First-principles data

Crystal & Symmetry & Case & Theory & Remark & Result \\
\hline
bare Rh(111) & - & band of the skeletal bend at CH bonded to two C and Co (mixed with the antisymmetric Co-C stretch of CH bonded to two C and Co; 2 modes per cell) at the reacting site after the step CoCp(CO)2 → Co(C5H5)(CO)* + CO*, 1.0 nm² cell & rev-vdW-DF2 & such values missed their lab check in r2SCAN+rVV10; the product may have lower forms & ω$_{harm}$ (intensity-weighted mean) 566 cm^-1 \\
pristine NiAl(110) & - & Cl atom (bonded to Ta) of intact adsorbed TaCl5, 1.08 nm⁻² coverage & r2SCAN ΔSCF on r2SCAN+rVV10 geometries & not checked against measurements & initial-state part of the Cl 2p3/2 shift (relative to Cl bonded to Ta in gaseous TaCl5, a mean over 5 such atoms, after adding the adsorbate-free surface's work function) -1.35 eV \\
amorphous 1:3:6 indium-gallium-zinc oxide & - & O atom (bonded to 1 Ga and 3 Zn at 1.86 to 2.11 Å), undefected host, quenched structure no. 8 & HSE06 on r2SCAN geometries & such values missed their lab check; a learned potential made the glass & electric quadrupole coupling constant C_Q of the O-17 nucleus -2.36 MHz \\
Cl substituting for Ti at the coincidence interface of C54 TiSi2(001) with N-terminated TiN(111) & - & one solute atom per 1.38 nm², matched at 7:19 surface cells, rotated by 4.2°, TiN strained by -3.1% and -3.6%, with a the shortest axis and c the longest & DFT-PBEsol & the same calculation in r2SCAN missed its lab check; an idealized interface, with no sites tried inside the TiN; the fracture surfaces are metastable; a lower, rearranged form isn't counted; may depend strongly on the coverage; the conductor would break within itself first & free-surface minus interface segregation energy per solute atom (Rice-Wang, negative = embrittling), with the solute on the TiSi$_2$ fracture surface -4.41 eV \\
reactant complex of the gas-phase protolysis Ni(EtCp)2 + HCOOH → Ni(EtCp)(HCOO) + EtCpH & - & triplet; EtCpH: 1-ethylcyclopentadiene & r2SCAN-D4//ωB97X-D3(BJ) & not checked against measurements & enthalpy change from the free reactants at 298 K -26.9 kJ/mol \\
regular Ga atom (as a self-trapping site) near the interface of amorphous Al2O3 on amorphous InGa3Zn2O8 & - & at a depth of 1.1 Å in amorphous InGa$_3$Zn$_2$O$_8$ from interface 1, 4-fold coordinated by O & DFT-HSE06 & one site in one model & net spin moment of the cell at charge 0 0.00 μ_B \\
monoclinic ZrO$_2$ & P2$_1$/c & fluorine–nitrogen complex (F$_{\mathrm{i}}$–N$_{\mathrm{O}}$), charge -1, spin 1/2, on the O site with 3 Zr at a mean 2.09 Å, about C1 symmetry, nucleus: O with 3 Zr at 2.05 to 2.11 Å, 2.45 Å from the atom with the most spin & DD-PBE0 on HSE06 geometries & this charge is never the stable one; the sign means little, as η is near 1 & eQV_zz/h at the ¹⁷O nucleus 0.63 MHz \\
ScF3(100) at its fivefold site & - & reaction Sc(CH3COO)3* → Sc vacancy + Sc(CH3COO)3(g) at a top Sc atom (originally bonded to 5 F), 1.62 nm² cell & RPBE//r2SCAN+rVV10 & not checked against measurements; a state may be metastable; includes a rearrangement of the surface; the vacancy's form may be peculiar to r2SCAN+rVV10 & etch product desorption energy 3.13 eV \\
4H-SiC:In (P63mc, 0.781% of C sites, [In] = 3.8×10²⁰ cm⁻³) & - & neutral dopant superlattice, h site with 4 Si nearest neighbors, lattice fixed at the undoped r2SCAN value, 3m site & DFT-r2SCAN & not checked against measurements; another form is close in energy, and other methods may prefer it & average linear lattice strain if the cell were allowed to relax 0.287 %; c-axis lattice strain upon cell relaxation 0.349 %; stress-free strain perpendicular to c 0.255 %; ratio of linear lattice strain to dopant concentration, ε/N 7.58 Å3; calculated band gap change due to dopant-induced lattice strain alone -0.004 eV \\
AlTi$_2$N & P6$_3$/mmc & bismuth incorporated on the nitrogen sublattice & PBEsol on r2SCAN geometries & not checked against measurements & solution energy of Bi relative to bulk Bi and N$_2$ 11.54 eV \\
Al$_2$Cu & I4/mcm & freestanding (101) thin film (t = 0.75 nm), atomic layers: 12, termination: Al on Cu (both surfaces), as-cut outer layer spacing: 0.34 Å, adsorbate: O (ordered, top surface), coverage: 4.3 atoms/nm², temperature: 300 K, current direction: [010] & DFT-r2SCAN & not checked against measurements & ballistic conductance per unit width 4.29 G₀/nm; Sharvin conductance per unit cross section G$_{Sh}$/A 0.444 ×10¹⁵ S/m²; (G$_{bal}$/A)/(G$_{bal}$/A)_bulk 0.478; (σ/τ)/(σ/τ)_bulk at equal constant τ 0.276; ballistic conductance normalized to the clean-film value in the same crystallographic direction 0.661 \\
Ag adatom on Pt(100) & - & - & transition-state theory on r2SCAN+rVV10 & this method missed its lab check on barriers; the prefactor is assumed, and may be tenfold off & k$_{ex}$ per path, adatom ↔ surface atom (T = 25 °C) 0.0015 s⁻¹; k$_{ex}$ per path, adatom ↔ surface atom (T = 100 °C) 1.7 s⁻¹; k$_{ex}$ per path, adatom ↔ surface atom (T = 250 °C) 5200 s⁻¹; k$_{ex}$ per path, adatom ↔ surface atom (T = 400 °C) 450000 s⁻¹ \\